{"formula": "the reaction BF* + H* → HF* + B* on Ir(100)", "xc": "r2SCAN+rVV10//rev-vdW-DF2", "remark": "the same calculation in rev-vdW-DF2 missed its lab check", "ETS − EIS, with the reactants adsorbed separately as the initial state [eV]": 2.09}
{"formula": "AlH(CH3)2Cl* + NiCl* -> AlH(CH3)Cl* + Ni(CH3)Cl* on Al-terminated Ni2Al3 (10-11)", "xc": "rev-vdW-DF2", "remark": "this method missed its lab check", "ETS − EIS, with the reactants adsorbed separately as the initial state [eV]": 0.79}
{"formula": "reaction of adsorbed Al(CH3)2Cl with adsorbed ZrBr4 to adsorbed Al(CH3)2BrCl and adsorbed ZrBr3 on Al-terminated D0₂₃-ZrAl3(110)", "xc": "rev-vdW-DF2", "remark": "this method missed its lab check; the saddle is only one stage's, and another may be higher; a much lower path may exist; DFT didn't follow the whole path", "ETS − EIS, with the reactants adsorbed separately as the initial state [eV]": 1.79}
{"formula": "RuH* + H* → Ru* + H2* on RuAl(110) (mixed Al/Ru termination)", "xc": "optB88-vdW//rev-vdW-DF2", "remark": "the same calculation in rev-vdW-DF2 missed its lab check; the path's real top is probably higher; only an estimate, as no saddle converged", "ETS − EIS, with the reactants adsorbed separately as the initial state [eV]": 0.89}
{"formula": "reaction ScCl3* + Si* → ScCl2* + SiCl* on Sc/Si-terminated ScSi(010) (axes c < a < b)", "xc": "rev-vdW-DF2", "remark": "this method missed its lab check; close to its periodic image, so may depend on the cell's size", "ETS − EIS, with the reactants adsorbed separately as the initial state [eV]": 2.54}
{"formula": "reaction RuF5* + B* → RuF4* + BF* on Ru(0001) precovered with 23.6 B per nm²", "case": "1.02 nm² cell", "xc": "rev-vdW-DF2", "remark": "this method missed its lab check on clean surfaces' barriers; the surface itself rearranges; the layer rearranges into a higher form than its reference, and a lower one may exist; an adsorbed state may be short-lived; it may split as it lands; the layer has a lower arrangement that the search missed; the search may have missed a lower arrangement of the layer; only an estimate, as no saddle converged; the top lies below the separated reactants or products", "ETS − EIS, with the reactants adsorbed separately as the initial state [eV]": -0.05}
{"formula": "reaction Rh(EtCp)(cod)* + O* → Rh(EtCp)* + cyclo[CH(O)CH2CH2CHCHCH2CH2CH]* on Rh(211)", "case": "cod: 1,5-cyclooctadiene", "xc": "RPBE//rev-vdW-DF2", "remark": "an adsorbate's ring lies on the surface, and has nearly left its metal; the barrier may be far too high, as the path may not begin at the reactant's lowest pose; only an estimate, as no saddle converged", "ETS − EIS, with the reactants adsorbed separately as the initial state [eV]": 2.42}
{"formula": "the reaction NH3* + F* → NH2* + HF* on Al/Cu-terminated η2-CuAl(001) (axes b < c < a)", "xc": "RPBE//rev-vdW-DF2", "remark": "a lower minimum lies just before the saddle", "ETS − EIS, with the reactants adsorbed separately as the initial state [eV]": 1.86}
{"formula": "elementary step Mo(acac)2* + O* → Mo(acac)* + CH3C(O)2CHC(CH3)O* (acac = acetylacetonate) on Mo(111)", "case": "acac: acetylacetonate", "xc": "RPBE//rev-vdW-DF2", "ETS − EIS, with the reactants adsorbed separately as the initial state [eV]": 1.55}
{"formula": "reaction of adsorbed NH3 with adsorbed F to form adsorbed NH2 and HF on the Si-terminated (210) surface of HfSi (lattice constants b < c < a)", "xc": "r2SCAN+rVV10//rev-vdW-DF2", "remark": "the same calculation in rev-vdW-DF2 missed its lab check", "ETS − EIS, with the reactants adsorbed separately as the initial state [eV]": 1.93}